DFT results

- aqueous cleavage of the Ti-N bond of Ti(OOH)(OH)2-NHTi(OH)3 (a cluster model of titanium nitride in peroxide) by F⁻, with 3 extra explicit water molecules and 1 M etchant, route where the new group first attaches to the metal: ωB97M-V/SMD//B3LYP-D4 (remark: this method missed its lab check; the metal has fewer neighbors than in many solids, so may react far more easily than its film; the metal may hold too few waters; ωB97M-V's barriers on metals are below measured ones; forms with a further bridge, which can be much lower, were left out) Gibbs energy barrier at 25 °C (largest rise from the reactants or any minimum reached first) 33.1 kJ/mol, log10 of the Eyring rate per bond in s⁻¹ (25 °C, 1 mol/L of etchant) 7.0
- the aqueous cleavage of the Si-Si bond of Si(OH)F2-SiH3 (a cluster model of silicon) by water, 3 further explicit waters, in pure water, an alternative to the lowest path found, associative path: r²SCAN-D4/SMD//B3LYP-D4 (remark: this method missed its lab check) Gibbs energy barrier at 25 °C (largest rise from the reactants or any minimum reached first) 84.4 kJ/mol
- water-induced Si–H scission in the Si model cluster SiH(SiH$_3$)$_2$-H under aqueous conditions, neat H₂O, associative path, 3 added explicit H₂O: ωB97M-V/C-PCM//B3LYP-D4 (remark: this method missed its lab check) Gibbs energy barrier at 25 °C (largest rise from the reactants or any minimum reached first) 137.3 kJ/mol, log10 of the Eyring rate per bond in s⁻¹ (25 °C, in pure water) -11.3
- aqueous cleavage of the Ge-F bond of [GeF5-F]²⁻ by acid hydrolysis with H3O⁺, 3 further explicit waters, etchant at 1 mol/L, an alternative to the lowest path found, dissociative path: ωB97M-V/C-PCM//B3LYP-D4 (remark: this method missed its lab check; the vibrations don't confirm a saddle) Gibbs energy barrier at 25 °C (largest rise from the reactants or any minimum reached first) 72.7 kJ/mol
- Zr–N bond scission by HF(aq) in the Zr(OH)$_3$-NH$_2$ cluster model of an oxidized Zr nitride surface, with 3 extra explicit water molecules and 1 M etchant, route where the new group first attaches to the metal: LC-ωPBE-D3(BJ)/SMD//B3LYP-D4 (remark: this method missed its lab check; the metal has fewer neighbors than in many solids, so may react far more easily than its film; the metal may hold too few waters; ωB97M-V's barriers on metals are below measured ones) Gibbs energy barrier at 25 °C (largest rise from the reactants or any minimum reached first) 51.0 kJ/mol, log10 of the Eyring rate per bond in s⁻¹ (25 °C, 1 mol/L of etchant) 3.9
- wet chemical oxidation of the Si-Si bond of SiH$_2$(OH)-Si(OH)$_3$ (Si cluster model) with aqueous H$_2$O$_2$, extra explicit H2O: 3, etchant: 1 mol/L, reaction type: multistep oxidation: DLPNO-CCSD(T)/CBS//B3LYP-D4 plus ωB97M-V/SMD solvation (remark: this method missed its lab check) Gibbs energy barrier at 25 °C (largest rise from the reactants or any minimum reached first) 94.0 kJ/mol, log10 of the Eyring rate per bond in s⁻¹ (25 °C, 1 mol/L of etchant) -3.7
- BF$_2$-OSi(OH)$_3$ + HF + H$_3$O⁺ reaction in water (B-O cleavage, borosilicate glass cluster model), 1 M pre-complexed etchant, +3 explicit H2O, associative route: LC-ωPBE-D3(BJ)/SMD//B3LYP-D4 (remark: this method missed its lab check; rough, as its top isn't a saddle) Gibbs energy barrier at 25 °C (largest rise from the reactants or any minimum reached first) 65.1 kJ/mol, log10 of the Eyring rate per bond in s⁻¹ (25 °C, 1 mol/L of preassociated etchant) 1.4
- the aqueous cleavage of the Si-O bond of Si(OSiH3)F2-OSiH3 (a cluster model of SiO2) by water (helped by NH3), 3 further explicit waters, etchant at 1 mol/L, an alternative to the lowest path found, associative path: PBE0-D3(BJ)/SMD//B3LYP-D4 (remark: this method missed its lab check) Gibbs energy barrier at 25 °C (largest rise from the reactants or any minimum reached first) 56.2 kJ/mol